crystal; space group; system; theory; remark; log10 of the vacancies per host atom needed to trap half of the P (100 °C); log10 of the vacancies per host atom needed to trap half of the P (400 °C); log10 of the vacancies per host atom needed to trap half of the P (800 °C)
TiSi2; Cmcm; P trapped at a vacancy of Ti; RPBE on rescaled r²SCAN geometries; "not checked against measurements; the lowest interstitial has a host atom off its site, which may take a high barrier to reach; in the undisturbed crystal it would dissolve less, bind to vacancies more strongly and perhaps move faster"; -37.6; -20.8; -13.0